Computed values

crystal  symmetry  system  method  remark  result
K2NiF4-type Ca2SiO4  -  Pd replacing Ca, with 10% palladium  r²SCAN  -  net spin magnetization integrated over the cell 1.999 Bohr magnetons; highest spin moment of any atom 1.324 Bohr magnetons
Zn6MgSe5Te2  R3m, rhombohedral  neutral Zn-site vacancy (site 2 of 6), 42-site supercell  BEEF-vdW  doubtful  net spin magnetization integrated over the cell 0.222 Bohr magnetons; highest spin moment of any atom 0.036 Bohr magnetons
Cu2ZnSnS4  Pmn21  Ta substituting for Sn, 1 in 4  GAM  -  net spin magnetization integrated over the cell 0.927 Bohr magnetons; highest spin moment of any atom 0.621 Bohr magnetons
MnAg3P2O8  P-1, triclinic  neutral O-site vacancy (site 4 of 4), 42-site supercell  r²SCAN  -  net spin magnetization integrated over the cell 12 Bohr magnetons; highest spin moment of any atom 3.564 Bohr magnetons
Ta2MgN4  Cmcm, orthorhombic  neutral N-site vacancy (next to 4 Ta), 42-site supercell  PBEsol  doubtful  net spin magnetization integrated over the cell 0.331 Bohr magnetons; highest spin moment of any atom 0.016 Bohr magnetons
stannite SnCdCu2Te4  -  Fe replacing Cu, 1/8 substitution  LDA  doubtful: the run may have ended in a false, metastable or unconverged electronic or spin state  net spin magnetization integrated over the cell 0.000 Bohr magnetons; highest spin moment of any atom 0.000 Bohr magnetons
Fe2ZrSi  Fm-3m, cubic  neutral Zr-site vacancy, 32-site supercell  PBEsol+SOC  doubtful: the moment doesn't fit the electron count, so bands are partly filled on this k-mesh  net spin magnetization integrated over the cell 19.75 Bohr magnetons; highest spin moment of any atom 2.075 Bohr magnetons; max. abs. orbital moment on a single atom 0.050 Bohr magnetons
Ni2SrTeO6  R3, rhombohedral  neutral Ni-site vacancy (site 2 of 2), 40-site supercell  r²SCAN  -  net spin magnetization integrated over the cell 0.000 Bohr magnetons; highest spin moment of any atom 1.633 Bohr magnetons
Sr3Al2As4  C2/c  Ti substituting for Al, 1 in 8  r2SCAN+rVV10  -  net spin magnetization integrated over the cell 1 Bohr magnetons; highest spin moment of any atom 0.754 Bohr magnetons
Rb5CoTeO2  P4/mmm  Ba substituting for Rb (10-fold site), 1 in 20  DSH  doubtful  net spin magnetization integrated over the cell 9 Bohr magnetons
pseudo-hollandite Cr5TlSe8  -  neutral Se antisite on the Cr site (site 1 of 3), 28-site supercell  PBEsol  doubtful: it relaxed to a cell whose proportions differ from the given one's by over 8%  net spin magnetization integrated over the cell 28 Bohr magnetons; highest spin moment of any atom 2.946 Bohr magnetons
ordered KLiS0.5Se0.5  P4mm, tetragonal  P replacing S, 1/4 substitution  r²SCAN  -  net spin magnetization integrated over the cell 1 Bohr magnetons; highest spin moment of any atom 0.508 Bohr magnetons
reidite (ZrSiO4)  I4_1/a, tetragonal  Co replacing Si, 1/4 substitution  LAK  -  net spin magnetization integrated over the cell 5 Bohr magnetons; highest spin moment of any atom 3.246 Bohr magnetons
AgAlTe2  I-42d  W substituting for Al, 1 in 8  SCAN  -  net spin magnetization integrated over the cell 1 Bohr magnetons; highest spin moment of any atom 0.833 Bohr magnetons
AgTiF6  P-1, triclinic  neutral F-site vacancy (site 1 of 3), 32-site supercell  SOGGA  doubtful: the moment doesn't fit the electron count, so bands are partly filled on this k-mesh  net spin magnetization integrated over the cell 1.246 Bohr magnetons; highest spin moment of any atom 0.540 Bohr magnetons
Mg2GeO4  Fd-3m, cubic  Cd replacing Ge, 1/8 substitution  r²SCAN  -  net spin magnetization integrated over the cell 2 Bohr magnetons; highest spin moment of any atom 0.305 Bohr magnetons
BeGaAlSe4  I-4  neutral Al vacancy, 56-atom cell  r2SCAN+D4  -  net spin magnetization integrated over the cell 3 Bohr magnetons; highest spin moment of any atom 0.340 Bohr magnetons
M-type TaLuO4  C2/c, monoclinic  P replacing O (3-fold site), 1/16 substitution  r2SCAN-L  -  net spin magnetization integrated over the cell 1 Bohr magnetons; highest spin moment of any atom 0.317 Bohr magnetons
KH2CoPO5  Pmn21  Ge substituting for P, 1 in 4  r²SCAN  -  net spin magnetization integrated over the cell 13 Bohr magnetons; highest spin moment of any atom 2.774 Bohr magnetons
TiMo2TaS8  P-6m2  Fe substituting for Mo, 1 in 6  rVV10  doubtful  net spin magnetization integrated over the cell 0.983 Bohr magnetons
CsPH  P1, triclinic  neutral H-site vacancy (3-fold site), 36-site supercell  vdW-DF-cx  -  net spin magnetization integrated over the cell 1 Bohr magnetons; highest spin moment of any atom 0.457 Bohr magnetons
ordered HfSnS2.5Se1.5  Pm, monoclinic  neutral Se-site vacancy (site 3 of 3), 24-site supercell  mBEEF  doubtful: the moment doesn't fit the electron count, so bands are partly filled on this k-mesh  net spin magnetization integrated over the cell 1.541 Bohr magnetons; highest spin moment of any atom 0.271 Bohr magnetons
Sc2GaAl2N5  R3m  neutral Sc vacancy (site 2 of 2), 40-atom cell  PBEsol  doubtful  net spin magnetization integrated over the cell 0.406 Bohr magnetons; highest spin moment of any atom 0.057 Bohr magnetons
GdFeO3-type TiYO3  -  P replacing O (5-fold site), 1/24 substitution  r2SCAN+D3(BJ)-ATM  -  net spin magnetization integrated over the cell 7 Bohr magnetons; highest spin moment of any atom 0.727 Bohr magnetons